{"compound": "BaCaMn4Bi4", "space_group": "Pm", "method": "PBEsol+DMFT", "remark": "not the ground state", "largest long-lived d-shell local moment in the paramagnetic state [μB]": 3.606, "max. d-shell μ_inst [μB]": 3.734}
{"compound": "Y2Pt3PdAl2", "space_group": "P3m1", "system": "-1.5% uniaxial strain along [0001], other dimensions held", "method": "GGA-PBEsol", "theoretical E_gap [eV]": 0.00}
{"compound": "ordered CsAuSe0.5S2.5", "space_group": "C2, monoclinic", "method": "TPSS", "m_e* [mₑ]": 0.70}
{"compound": "ordered CuSn0.5Si0.5P2", "space_group": "Ama2, orthorhombic", "method": "N12", "remark": "doubtful: the average over energy may be far from the value at the Fermi level itself, and can even change the other way", "N(E) within ~0.4 eV of E_F [states/eV per atom]": 0.351}
{"compound": "ordered CrSeCl0.5I0.5", "space_group": "Pmm2, orthorhombic", "system": "+2% isotropic strain within the (001) plane", "method": "r2SCAN+rVV10", "largest atomic spin magnetic moment [μB]": 3.179, "E_strain [meV/atom]": 7.220, "mean in-plane stress σ_∥ (positive = tensile) [GPa]": 2.349}
{"compound": "CsNa2PO4", "space_group": "I-42m", "method": "DD-RSH-CAM", "theoretical minimum direct energy gap [eV]": 8.311}
{"compound": "LiTiPtGa", "space_group": "P42/mmc, tetragonal", "method": "LDA (VWN)", "theoretical E_gap [eV]": 0.00}
{"compound": "WPdTe3Se", "space_group": "P3m1, trigonal", "method": "r²SCAN", "remark": "doubtful: it relaxed to a cell whose proportions differ from the given one's by over 8%", "volume per atom [Å3/atom]": 26.3}
{"compound": "Sr2MgO2I2", "space_group": "C2/m, monoclinic", "system": "+1% isotropic strain within the (001) plane", "method": "r²SCAN", "volume per atom [Å3/atom]": 25.3}
{"compound": "TiVO3", "space_group": "Pm-3m, cubic", "method": "v2-sregTM", "remark": "not the ground state", "N(E) within ~0.2 eV of E_F [states/eV per atom]": 0.446, "spin polarization ratio near the Fermi energy [%]": 48.78, "largest atomic spin magnetic moment [μB]": 1.530}
{"compound": "K2HfRuO6", "space_group": "Fm-3m, cubic", "method": "LDA", "magnetic moment per atom [μB/atom]": 0.00}
{"compound": "Pb2AuCuS2F2", "space_group": "P-4m2, tetragonal", "method": "TM", "remark": "doubtful: it includes the strain energy of another functional's geometry", "E_form [eV/atom]": -1.03}